DFT results

| compound | space group | theory | result |
|---|---|---|---|
| monoclinic Hf4GeSe5 | C2/m | r²SCAN | band center ε_4p − EF of occupied Se states -3.90 eV |
| orthorhombic ScFe2BC | Cmcm | r²SCAN | band center ε_2p − EF of occupied C states -3.81 eV |
| La2Co2Ge2C | C2/m | r²SCAN | band center ε_4s − EF of occupied Ge states -8.80 eV; Ge 4p electron count per atom (filled states) 2.9; band center ε_4p − EF of occupied Ge states -2.76 eV; C 2p electron count per atom (filled states) 3.1; band center ε_2p − EF of occupied C states -3.92 eV |
| NaPb2MnCl8 | P2/m | r2SCAN+U+rVV10 | band center ε_3p − EF of occupied Cl states -2.13 eV |
| tetragonal Ba4GaBi4 | P4_2/nmc | r2SCAN+rVV10 | band center ε_6s − EF of occupied Bi states -9.88 eV; Bi 6p electron count per atom (filled states) 4.4; band center ε_6p − EF of occupied Bi states -1.09 eV |
| trigonal ordered Sn0.5Ge0.5As0.5P0.5 | P3m1 | r2SCAN+rVV10 | band center ε_4p − EF of occupied Ge states -4.28 eV; As 4s electron count per atom (filled states) 1.7; band center ε_4s − EF of occupied As states -11.19 eV; As 4p electron count per atom (filled states) 3.5; band center ε_4p − EF of occupied As states -3.72 eV; P 3p electron count per atom (filled states) 3.6 |
| La4ScTe5 | I4/mmm | r2SCAN+rVV10 | band center ε_5s − EF of occupied Te states -12.28 eV; Te 5p electron count per atom (filled states) 4.4; band center ε_5p − EF of occupied Te states -4.03 eV |
| monoclinic Bi2AsSe | P2/c | r2SCAN+rVV10 | band center ε_4p − EF of occupied As states -3.06 eV; Se 4p electron count per atom (filled states) 4.4; band center ε_4p − EF of occupied Se states -3.60 eV |
| tetragonal Ag4SnTe5 | I4/m | r2SCAN+rVV10 | band center ε_5s − EF of occupied Te states -11.35 eV; Te 5p electron count per atom (filled states) 4.5; band center ε_5p − EF of occupied Te states -2.87 eV |
| orthorhombic Rb2SrTlSb2 | Pmc2_1 | r2SCAN+rVV10 | band center ε_5s − EF of occupied Sb states -8.92 eV; Sb 5p electron count per atom (filled states) 4.3; band center ε_5p − EF of occupied Sb states -1.96 eV |
| orthorhombic Ba2GeSbTe5 | Cmc2_1 | r2SCAN+rVV10 | band center ε_5s − EF of occupied Sb states -9.33 eV; Sb 5p electron count per atom (filled states) 2.7; Te 5s electron count per atom (filled states) 1.8; band center ε_5s − EF of occupied Te states -11.26 eV; Te 5p electron count per atom (filled states) 4.7; band center ε_5p − EF of occupied Te states -2.69 eV |
| monoclinic K3NpV2S6 | C2/m | r²SCAN | band center ε_3d − EF of occupied V states -1.53 eV; S 3p electron count per atom (filled states) 4.8; band center ε_3p − EF of occupied S states -3.05 eV |
| rhombohedral LaTiAs2 | R-3m | r²SCAN | band center ε_4s − EF of occupied As states -10.87 eV; As 4p electron count per atom (filled states) 3.8; band center ε_4p − EF of occupied As states -2.96 eV |
| rhombohedral La5BiSb4 | R-3m | r2SCAN+rVV10 | band center ε_6p − EF of occupied Bi states -1.51 eV; Sb 5s electron count per atom (filled states) 1.5; band center ε_5s − EF of occupied Sb states -8.48 eV; Sb 5p electron count per atom (filled states) 3.8; band center ε_5p − EF of occupied Sb states -1.67 eV |
| orthorhombic Ag2SiTe3 | Imm2 | r2SCAN+rVV10 | band center ε_5p − EF of occupied Te states -3.10 eV |
| rhombohedral Pu2AsS | R-3m | r²SCAN | band center ε_4p − EF of occupied As states -2.40 eV; S 3p electron count per atom (filled states) 4.3; band center ε_3p − EF of occupied S states -4.36 eV |
| La5SbTe5 | C2/m | r2SCAN+rVV10 | band center ε_5p − EF of occupied Sb states -2.49 eV; Te 5s electron count per atom (filled states) 1.6; band center ε_5s − EF of occupied Te states -11.63 eV; Te 5p electron count per atom (filled states) 4.5; band center ε_5p − EF of occupied Te states -3.30 eV |
| rhombohedral La4PTe3 | R-3m | r2SCAN+rVV10 | band center ε_5s − EF of occupied Te states -12.09 eV; Te 5p electron count per atom (filled states) 4.4; band center ε_5p − EF of occupied Te states -3.85 eV |
| tetragonal LaSeS | P4/nmm | r²SCAN | band center ε_3p − EF of occupied S states -3.20 eV |
| monoclinic La4Bi2PTe | P2/m | r2SCAN+rVV10 | band center ε_5p − EF of occupied Te states -3.86 eV |
| orthorhombic La7C2Bi3 | Cmmm | r2SCAN+rVV10 | band center ε_6s − EF of occupied Bi states -10.95 eV; Bi 6p electron count per atom (filled states) 3.6; band center ε_6p − EF of occupied Bi states -2.58 eV |
| orthorhombic Ca2PuTe3 | Immm | r2SCAN+rVV10 | band center ε_5p − EF of occupied Te states -3.62 eV |
| RbAm2Cl8 | C2/m | r2SCAN+rVV10 | band center ε_3p − EF of occupied Cl states -2.06 eV |
| La4Zn3Bi8 | I-42m | r2SCAN+rVV10 | band center ε_6s − EF of occupied Bi states -11.18 eV; Bi 6p electron count per atom (filled states) 3.6; band center ε_6p − EF of occupied Bi states -2.75 eV |
| Sn5Te7 | C2/m | r2SCAN+rVV10 | band center ε_5p − EF of occupied Te states -2.58 eV |
| tetragonal Cs2Gd2Bi2S | I4/mmm | r2SCAN+rVV10 | band center ε_6s − EF of occupied Bi states -10.04 eV; Bi 6p electron count per atom (filled states) 4.1; band center ε_6p − EF of occupied Bi states -1.42 eV; S 3p electron count per atom (filled states) 4.6; band center ε_3p − EF of occupied S states -4.30 eV |
| monoclinic Ti4Ta2C3Sb3 | C2/c | r²SCAN | band center ε_5s − EF of occupied Sb states -10.08 eV; Sb 5p electron count per atom (filled states) 3.5; band center ε_5p − EF of occupied Sb states -3.79 eV |
| RaYbCuS3 | Cmcm | r²SCAN | band center ε_3p − EF of occupied S states -2.57 eV |
| monoclinic ordered SnTe0.25Se0.75 | Pm | r2SCAN+rVV10 | band center ε_5p − EF of occupied Te states -3.40 eV; Se 4p electron count per atom (filled states) 4.5; band center ε_4p − EF of occupied Se states -3.65 eV |
| tetragonal U2RhC2 | I4/mmm | r²SCAN | band center ε_2p − EF of occupied C states -2.86 eV |
| tetragonal LuCuAs2 | P4/nmm | r²SCAN | band center ε_4s − EF of occupied As states -11.20 eV; As 4p electron count per atom (filled states) 3.7; band center ε_4p − EF of occupied As states -3.48 eV |
| monoclinic NpAsSe | P2_1/m | r²SCAN | band center ε_4p − EF of occupied As states -3.17 eV; Se 4p electron count per atom (filled states) 4.4; band center ε_4p − EF of occupied Se states -3.24 eV |